Calculated properties

Lu2CuSi3 (space group Imm2); anisotropic Eliashberg theory in PBEsol; superconducting critical temperature Tc (anisotropic Migdal–Eliashberg): 0.0 K
BaPd3Tl2 (space group P6mm); anisotropic Eliashberg theory in PBEsol; superconducting critical temperature Tc (anisotropic Migdal–Eliashberg): 0.0 K
cubic Zr3NbN4 (space group Pm-3m); anisotropic Eliashberg theory in PBEsol; superconducting critical temperature Tc (anisotropic Migdal–Eliashberg): 18.4 K
trigonal RaAcAu3Pb (space group P3m1); anisotropic Eliashberg theory in PBEsol; superconducting critical temperature Tc (anisotropic Migdal–Eliashberg): 0.2 K
cubic LiRh2Ge (space group Fm-3m); anisotropic Eliashberg theory in PBEsol; superconducting critical temperature Tc (anisotropic Migdal–Eliashberg): 0.0 K
cubic TaTc (space group Pm-3m); anisotropic Eliashberg theory in PBEsol; superconducting critical temperature Tc (anisotropic Migdal–Eliashberg): 0.0 K
hexagonal LaMgAg (space group P-62m); anisotropic Eliashberg theory in PBEsol; superconducting critical temperature Tc (anisotropic Migdal–Eliashberg): 1.6 K
LaPdSi3 (space group I4mm); anisotropic Eliashberg theory in PBEsol; superconducting critical temperature Tc (anisotropic Migdal–Eliashberg): 0.4 K; vs experimental value: superconducting temperature 2.6 K (BaNiSn3 type)
tetragonal LaRhP (space group I4_1md); anisotropic Eliashberg theory in PBEsol; superconducting critical temperature Tc (anisotropic Migdal–Eliashberg): 3.0 K; vs experimental value: superconducting temperature 2.5 K
LaThSb2 (space group R-3m); anisotropic Eliashberg theory in PBEsol; superconducting critical temperature Tc (anisotropic Migdal–Eliashberg): 0.0 K
Ra2Mg (space group I4/mmm); anisotropic Eliashberg theory in PBEsol; superconducting critical temperature Tc (anisotropic Migdal–Eliashberg): 0.0 K
ScHfSb (space group P4/nmm); anisotropic Eliashberg theory in PBEsol; superconducting critical temperature Tc (anisotropic Migdal–Eliashberg): 0.3 K